First-principles data

aqueous cleavage of the Zn-O bond of Zn(OH)(H2O)2-OIn(OH)2(H2O) (a cluster model of an oxide of In, Ga, Zn or Sn, such as IGZO or ITO) by H2O2 (keeping its O-O bond), plus 3 explicit H2O, etchant conc. 1 M, route beginning with attachment of the incoming group to the metal / ωB97M-V/C-PCM//B3LYP-D4 (remark: this method missed its lab check; includes the metal's uptake of water; the metal may hold too few waters; forms with a further bridge, which can be much lower, were left out) / Gibbs energy of the reactant complex relative to the separated reactants (25 °C): -19.2 kJ/mol / Gibbs energy of the first transition state relative to the separated reactants (Zn-O forms and 2 H transfers, 25 °C): 4.8 kJ/mol / Gibbs energy of the intermediate relative to the separated reactants (with the bond whole and a new group other than water on the metal, 25 °C): -8.7 kJ/mol / Gibbs energy of the second transition state relative to the separated reactants (Zn-O breaks, 25 °C): 16.6 kJ/mol / Gibbs energy of the product complex relative to the separated reactants (25 °C): 11.3 kJ/mol